Calculated properties

1. SnH3Cl + H2 → SnH4 + HCl (gas-phase protonolysis): ωB97X-D3(BJ) Sn-Cl distance (reacting bond in the first reactant) 2.32 Å, Sn-Cl Mayer bond order (reacting bond in the first reactant) 0.94, Hirshfeld charge on the Sn in the first reactant 0.45 e, H-H distance (reacting bond in the second reactant) 0.76 Å, H-H Mayer bond order (reacting bond in the second reactant) 1.00
2. first-order saddle point on the gas-phase ligand-exchange pathway from SnHCl3 + SiH4 to SnH2Cl2 + SiH3Cl, on the singlet potential energy surface: ωB97X-D3(BJ) Sn-Cl distance (breaking bond) 2.58 Å, Sn-Cl Mayer bond order (breaking bond) 0.52, Si-H distance (breaking bond) 1.67 Å, Si-H Mayer bond order (breaking bond) 0.47, Sn-H distance (forming bond) 1.84 Å, Sn-H Mayer bond order (forming bond) 0.45
3. the transition state of the gas-phase abstraction SnCl4 + SiCl3 → SnCl3 + SiCl4, doublet path: ωB97X-D3(BJ) Sn-Cl distance (breaking bond) 2.40 Å, Sn-Cl Mayer bond order (breaking bond) 0.77, Si-Cl distance (forming bond) 2.59 Å, Si-Cl Mayer bond order (forming bond) 0.40
4. vapor-phase conversion of SnCl2 and AlI3 into SnClI and AlClI2 by exchange of ligands: ωB97X-D3(BJ) Sn-Cl distance (reacting bond in the first reactant) 2.35 Å, Sn-Cl Mayer bond order (reacting bond in the first reactant) 1.01, Hirshfeld charge on the Sn in the first reactant 0.49 e, Al-I distance (reacting bond in the second reactant) 2.43 Å, Al-I Mayer bond order (reacting bond in the second reactant) 1.29, Hirshfeld charge on the Al in the second reactant 0.35 e